formula, space group, system, method, remark, calculated band-gap energy [eV], experimental value
YScB2O6, R-3, "ε_biax = +3% in the (0001) plane, all other strains zero", HSE03, -, 5.94, -
cubic Ag2O, Pn-3m, +0.8% equibiaxial strain in (110), revPBE+D3(BJ), doubtful: so small a gap may close between the k-points, 0.06, unstrained Ag2O (Pn-3m): band gap = 1.4 eV
GaAlN2, P3m1, at 2.5 GPa, HSE06@PBE, -, 4.21, -
MoRuN2, P6_3/mmc, -, LAK, -, 0.00, -